Computed values

At the r²SCAN level, rhombohedral Fe2RuMn3Ni2 (R3m) (remark: doubtful) shows a heat of formation of 0.11 eV/atom.
At the optB86b-vdW level, tetragonal TiTaRu2Al4 (P4mm) shows a heat of formation of -0.33 eV/atom.
Experimentally, CrN (Fm-3m) has a formation enthalpy of -28.26 kcal/mol (298 K). According to r²SCAN, tetragonal CrN (I4/mmm) has a heat of formation of -0.83 eV/atom.
According to SCAN, tetragonal Pt3Ni3GeSi5 (P4mm) (remark: doubtful: it includes the strain energy of another functional's geometry) has a heat of formation of -0.51 eV/atom.
According to r²SCAN, trigonal CaMnZnF6 (P312) has a heat of formation of -3.23 eV/atom.
Measurements on AlAs (F-43m) find a formation enthalpy of -27.8 kcal/mol (298 K). According to DFT-LDA, orthorhombic AlAs (Cmcm) (remark: doubtful) has a heat of formation of -0.28 eV/atom.
At the MACE-MPA-0 (machine-learned potential) level, Ruddlesden–Popper Sr3Ru2O7 (I4/mmm) shows a heat of formation of -2.09 eV/atom.
At the r²SCAN level, orthorhombic CsRbHg4As2 (Pmm2) (remark: doubtful: it includes the strain energy of another functional's geometry) shows a heat of formation of -0.16 eV/atom.
According to PET-OMat-S (machine-learned potential), tetragonal CrCo7 (P4/mmm) has a heat of formation of 0.05 eV/atom.
According to HSE, rhombohedral V2GaC (R-3m) has a heat of formation of -0.56 eV/atom.
According to PET-OMAD-S (machine-learned potential), trigonal TlMgSbBr6 (P312) has a heat of formation of -1.07 eV/atom.
At the PET-OMat-S (machine-learned potential) level, orthorhombic LuZn2Ga (Cmcm) shows a heat of formation of -0.42 eV/atom.